At the DFT-PBEsol level, substitutional titanium on the zirconium site in cubic Cs$_2$ZrI$_6$ (1/4 substitution) shows a calculated maximum gap around the Fermi energy of 1.010 eV and a calculated electronic gap between occupied and empty levels of 1.010 eV.

At the PBE0 level, substitutional fluorine on the oxygen site in orthorhombic Li$_2$CuO$_2$ (#71) (x_F = 10%) (remark: doubtful) shows a calculated maximum gap around the Fermi energy of 1.612 eV.

According to DFT-PBE, the (11-20) rhombohedral AuSbTe$_2$ surface (#160) (d$_{slab}$ = 6.2 Å) has a surface energy γ of 0.3 J m-2.

At the optB88-vdW level, monoclinic WRe$_3$B$_8$ (#8) shows a DOS within ~0.4 eV of E$_F$ of 0.254 states/eV per atom.

According to DFT-r2SCAN, hexagonal Zr$_{12}$MnNiTe$_4$ (#189) has a second-order elastic constant C$_{33}$ of 184.2 GPa, a second-order elastic constant C$_{44}$ of 74.10 GPa, a maximum phonon frequency at Γ (simulation cell) of 241.5 cm-1 and an enthalpy of mixing ΔH$_{mix}$ from the P-62m end members Zr$_6$MnTe$_2$ and Zr$_6$NiTe$_2$ of 18.00 meV per atom.

At the SCAN level, the neutral hydrogen interstitial in triclinic SiO$_2$ (#1) (silicon-rich, 24 atoms/cell) (remark: doubtful: it includes the strain energy of another functional's geometry) shows an E$_{form}$ of 2.3 eV.

At the DFT (LDA) level, tetragonal TaAsO$_5$ (#129) (remark: doubtful) shows a hole effective mass (harmonic mean over directions) of 2.721 m_e.

At the DFT-PBE level, the (111) cubic Zr$_3$Al surface (#221) (d$_{slab}$ = 10.1 Å) shows a DOS within ~0.2 eV of E$_F$ of 1.499 states/eV per atom.

At the DFT-PBEsol level, PbGeSi14 (P-42m) shows a calculated electronic gap between occupied and empty levels of 0.000 eV.

According to HSE06@PBE, the (110) surface of zinc-blende AlAs (F-43m) (12.2 Å film) has an ionization energy of 5.7 eV. In experiments on AlAs (F-43m), the ionisation energy is 6 eV.

At the DFT-PBEsol level, La2Si3N4O3 (P-421m) shows an average electron effective mass of 0.91 m_e.

At the PBE+D3(BJ) level, a two-dimensional structure of monoclinic ordered Hf$_{0.75}$Zr$_{0.25}$Se$_2$ (#10) (2-layer stack) shows a cleavage energy of 0.5 J m-2.

According to DFT-PBEsol, a neutral strontium vacancy in cubic ordered Ba$_{0.75}$Sr$_{0.25}$ (#225) (32-atom supercell) has an average outward relaxation of the first-neighbor shell around the defect of -0.147 Å and a maximum atomic displacement in the host lattice of 0.185 Å.

At the PET-MAD-S 1.6 (machine-learned potential) level, the (110) tetragonal NiO$_2$ surface (#87) (d$_{slab}$ = 6.7 Å) shows a surface energy γ of 0.9 J m-2.

According to SevenNet-l3i5 (machine-learned potential), the (11-20) rhombohedral GeSiCSn surface (#160) (d$_{slab}$ = 5.6 Å) has a surface energy γ of 0.9 J m-2.

At the DFT-PBE level, the (100) orthorhombic LiGaSSe surface (#31) (d$_{slab}$ = 9.7 Å) shows an ionization energy of 5.6 eV.

At the DFT-PBE level, the (001) orthorhombic SrZrO$_3$ surface (#62) (d$_{slab}$ = 8.7 Å) shows an ionization energy of 5.7 eV.

According to optB88-vdW, a sheet of PtS2 (P-3m1) (3 layers) has an ionization energy of 5.7 eV.

According to EAM (force field), tetragonal CoAgCu$_2$ (#123) has a second-order elastic constant C$_{44}$ of 58.05 GPa, a Poisson's ratio (Voigt–Reuss–Hill average) of 0.354, a longitudinal acoustic velocity (polycrystalline average) of 4.299 km/s, a polycrystalline transverse sound velocity of 2.044 km/s and a Debye temperature Θ$_D$ from the average sound velocity of 288.3 K.

According to DFT-PBE, monoclinic Pt$_6$CoNiSi$_8$ (#8) has a DOS within ~0.4 eV of E$_F$ of 0.254 states/eV per atom.

At the DFT-PBE level, a neutral lead-on-selenium antisite in rhombohedral ordered PbS$_{0.5}$Se$_{0.5}$ (#166) (52-atom supercell) (remark: doubtful) shows a net magnetic moment of the simulation cell (spin only) of 0.212 Bohr magnetons and a largest on-site spin moment of 0.040 Bohr magnetons.

At the GFN1-xTB (tight binding) level, substitutional aluminum on the silicon site (next to 4 C) in tetragonal Si$_2$CGe (#115) (x_Al = 6.25%) shows a DOS within ~0.4 eV of E$_F$ of 0.146 states/eV per atom.

At the SevenNet-l3i5 (machine-learned potential) level, a neutral selenium vacancy in tetragonal ThGeSe (#139) (30-atom cell, chemical potentials of the pure elements) shows an E$_{form}$ of 3.1 eV.

At the HSE06@PBE level, the (100) orthorhombic LiBiSeTe surface (#31) (d$_{slab}$ = 4.5 Å) shows an E$_{vac}$ − E$_{CBM}$ of 3.4 eV.